We ran DD-PBE0 on HSE06 geometries on the Ga(Zr) defect in baddeleyite (ZrO2) (charge 0, spin 1/2, about C1 symmetry, nucleus: Zr with 7 O at 2.03 to 2.28 Å, 2.28 Å from the atom with the most spin) (remark: a lower, rearranged state exists; the isotropic part is numerically unsure by about 3 MHz; the isotropic part lacks core polarization) and found that its ⁹¹Zr Fermi contact term A_iso is 9.95 MHz.